First-principles data

Formula & Symmetry & Case & Functional & Result \\
\hline
monoclinic Ir$_2$OsMo & P2/m, No. 10 & (001) slab & RPBE & RPBE-calculated nitrogen adsorption energy ΔE_N* -0.46 eV; RPBE-calculated oxygen adsorption energy ΔE_O* 0.07 eV; RPBE adsorption energy of N relative to that of O -0.53 eV \\
orthorhombic ThYSi$_2$ & Cmcm, No. 63 & (021) slab & RPBE & RPBE-calculated nitrogen adsorption energy ΔE_N* -1.30 eV \\